DFT results

r2SCAN predicts that Zr2Co3Ge4 in Cmce has a largest atomic moment of 0.74 μB, a magnetisation of 0.00 T, a size of the spin polarisation at Fermi level of 0.00 % and a lead of parallel spins over the best other order of -6 meV per magnetic atom. r2SCAN predicts that Sc₄Sn₂N in No. 139 has a shear modulus of 47 GPa and a Young's modulus of 120 GPa. r2SCAN gives W₈Cr in No. 139 a volume of 15.5 Å³/atom. r2SCAN gives Pd₄GaGe₃ in No. 6 a mean energy of a set of vacancies of 1.20 eV. r²SCAN+rVV10 gives Sr4GeSiS8 in Pmc21 a volume of 24.4 Å³/atom. r2SCAN predicts that RhPt₂ in No. 139 has a magnetic moment of 0.67 μB/atom. r²SCAN+rVV10 predicts that Sr2GaTaO6 in I4/m has a theoretical band gap of 4.62 eV. r²SCAN+rVV10 predicts that the (121) surface of orthorhombic LaGaO3 in Pnma has an ionization potential of 6.47 eV. r2SCAN gives CaLaIr₄Ga₄ in No. 123 a shear modulus of 54 GPa and a Young's modulus of 141 GPa. r2SCAN gives Gd3NSe3 in Pnma (remark: the magnetic order is undecided) a largest atomic moment of 6.89 μB, a magnetisation of 0.49 T and a lead of parallel spins over the best other order of -3 meV per magnetic atom. In the lab, CaSiO3 (P-1) shows a formation enthalpy of -1634.1 kJ/mol (wollastonite, 298 K). HSE06 gives wollastonite (CaSiO₃) in No. 2 a formation energy of -3.14 eV/atom. r2SCAN gives GdCoAl5 in P4/mmm a bulk modulus of 98 GPa.